crystal & space group & system & theory & remark & result \\
\hline
Pb3Hg3SeTe5 & Cm, No. 8 & - & PBEsol & - & hole mass (harmonic mean over directions) 0.452 m_e \\
Pb2ScBiO6 & R-3, No. 148 & uniaxial strain ε = +0.75% along [0001] & PBEsol & doubtful & hole mass (harmonic mean over directions) 1.634 m_e \\
SnZn3S2Se2 & Cmm2 & - & PBEsol+D3(BJ) & doubtful: it relaxed to a cell whose proportions differ from the given one's by over 8% & hole mass (harmonic mean over directions) 0.663 m_e; shear modulus (Hill average) 18.50 GPa; Young's modulus (Hill average) 49.95 GPa; Poisson's ratio (Hill average) 0.350; longitudinal speed of sound in a polycrystal 3.937 km/s \\
Pb2TiO4 & I4/mmm, No. 139 & - & GLLB-SC & - & hole mass (harmonic mean over directions) 0.518 m_e \\
CaNaAuGeS4 & C2, No. 5 & (010) biaxial strain, ε = -4.5% & r2SCAN & - & hole mass (harmonic mean over directions) 0.808 m_e; mean in-plane stress, positive in tension -3.930 GPa \\
Cs2Rb2HgSb2 & R-3m, No. 166 & ε_biax = +2% in the (0001) plane, all other strains zero & r2SCAN & - & hole mass (harmonic mean over directions) 1.346 m_e; energy relative to the unstrained cell 2.957 meV/atom; mean in-plane stress, positive in tension 0.455 GPa \\
Sc2NbSbO8 & Cmmm, No. 65 & - & r2SCAN & - & hole mass (harmonic mean over directions) 1.902 m_e; shear modulus (Hill average) 98.08 GPa; Young's modulus (Hill average) 252.8 GPa; Poisson's ratio (Hill average) 0.289; longitudinal speed of sound in a polycrystal 8.107 km/s \\
C8H12O4 & P-1, No. 2 & P = 4 GPa & LDA & - & hole mass (harmonic mean over directions) 2.049 m_e \\